{"formula": "an isolated pair of neutral Ne and Tl atoms", "case": "lowest electronic state found, classical scattering by the repulsive part of the potential, by centre-of-mass energy", "xc": "scalar-relativistic ωB97M-V", "remark": "not checked against measurements", "diffusion cross section at 100 eV [Å²]": 3.77, "diffusion cross section at 300 eV [Å²]": 2.25, "diffusion cross section at 1000 eV [Å²]": 1.15, "diffusion cross section at 3000 eV [Å²]": 0.565}
{"formula": "isolated neutral Xe–W atom pair", "case": "lowest state found, classical two-body scattering using the repulsive portion of V(R), COM collision energy", "xc": "scalar-relativistic CCSD(T)", "remark": "not checked against measurements; less sure, as one determinant describes the pair poorly", "diffusion cross section at 100 eV [Å²]": 6.00, "diffusion cross section at 300 eV [Å²]": 3.83, "diffusion cross section at 1000 eV [Å²]": 2.16}
{"formula": "an isolated pair of neutral F and Ta atoms", "case": "lowest electronic state found, classical scattering by the repulsive part of the potential, by centre-of-mass energy", "xc": "scalar-relativistic MP2", "remark": "not checked against measurements", "diffusion cross section at 100 eV [Å²]": 2.87, "diffusion cross section at 300 eV [Å²]": 1.80, "diffusion cross section at 1000 eV [Å²]": 0.960, "diffusion cross section at 3000 eV [Å²]": 0.474}
{"formula": "isolated neutral Mg–As atom pair", "case": "lowest state found, classical two-body scattering using the repulsive portion of V(R), COM collision energy", "xc": "scalar-relativistic MP2", "remark": "not checked against measurements; less sure, as one determinant describes the pair poorly", "diffusion cross section at 100 eV [Å²]": 3.08, "diffusion cross section at 300 eV [Å²]": 1.78, "diffusion cross section at 1000 eV [Å²]": 0.885, "diffusion cross section at 3000 eV [Å²]": 0.404}